Calculations on OH on Pt(111) bearing a (2×2) quarter layer of O at fcc sites (undissociated, 0.94 molecules/nm²) with r2SCAN+rVV10 (remark: the program warned about an electronic state) yield a shortest bond from adsorbate O to surface Pt of 1.97 Å and a largest change in O-H bond length on adsorption of -0.006 Å.